According to HISS, monoclinic CuSO<sub>3</sub> (C2/m) (remark: doubtful) has a calculated widest gap near the Fermi level of 3.656 eV.
According to r²SCANh, triclinic RbAg<sub>3</sub>Br<sub>6</sub> (P1) has a calculated widest gap near the Fermi level of 2.571 eV.
At the HSE12s level, Te substituting for Br in a sheet of LuOBr (12.5% Te) shows a calculated widest gap near the Fermi level of 2.499 eV and a calculated gap between filled and empty levels of 0.000 eV.
According to PBEsol, a P-on-O substitution (site 4 of 4) in triclinic CaCuW<sub>2</sub>O<sub>8</sub> (P-1) (1 in 32) has a calculated widest gap near the Fermi level of 1.437 eV and a calculated gap between filled and empty levels of 0.000 eV.
According to r²SCAN+D3(BJ), trigonal Li<sub>2</sub>PdBr<sub>6</sub> (P-31m) has a calculated widest gap near the Fermi level of 1.293 eV and a calculated gap between filled and empty levels of 1.293 eV.
According to DSH, Mg2CuTeO6 (P1) has a calculated widest gap near the Fermi level of 4.972 eV, a calculated gap between filled and empty levels of 4.972 eV and a largest spin moment on one atom of 0.889 μB.
At the DD-PBE0 level, a Sb-on-Bi substitution in rhombohedral NaBiZr<sub>2</sub>O<sub>6</sub> (R3) (1 in 4) shows a calculated widest gap near the Fermi level of 4.844 eV and a calculated gap between filled and empty levels of 4.844 eV.
According to HSEsol, the neutral Se vacancy in tetragonal Cd<sub>3</sub>Zn<sub>3</sub>S<sub>4</sub>Se<sub>2</sub> (P-4m2) (24-atom cell) has a calculated widest gap near the Fermi level of 1.835 eV and a calculated gap between filled and empty levels of 1.835 eV.